Simulation summary

[rev-vdW-DF2] 5-layer stack of BN in Ab Bc Cb Bc Cb stacking, stacking notation starts at the bottom, capitals mark anions (remark: not checked against measurements): lattice constant (fixed at the lone layer's) = 2.509 Å, interlayer binding energy (per interface) = 21.20 meV/Å², electrostatic potential step (vacuum above minus below) = 138.3 mV, out-of-plane 2D polarization (positive upward) = 1.225 pC/m
[optB86b-vdW] R-type WSe2 homobilayer switching from AbA BcB to AbA CaC stacking by interlayer sliding, stacking notation starts at the bottom, capitals mark anions (remark: not checked against measurements): lattice constant (fixed at the lone layer's) = 3.297 Å, change in the electrostatic potential step (vacuum above minus below) = 101.6 mV, switchable 2D polarization (half the magnitude of the change in the vertical dipole per area) = 0.450 pC/m, 2D elastic constant C11 of one layer = 125.7 N/m, 2D elastic constant C12 of one layer = 22.8 N/m
[DFT (LDA)] AbA/CaC/AcA-stacked 3-layer MoSe2, stacking notation starts at the bottom, capitals mark anions (remark: not checked against measurements): lattice constant (fixed at the lone layer's) = 3.244 Å, electrostatic potential step (vacuum above minus below) = 68.7 mV, out-of-plane 2D polarization (positive upward) = 0.608 pC/m
[r2SCAN+rVV10] 3-monolayer-thick MoS2 film stacked AbA/BcB/CbC from bottom to top, stacking notation starts at the bottom, capitals mark anions: lattice constant (fixed at the lone layer's) = 3.171 Å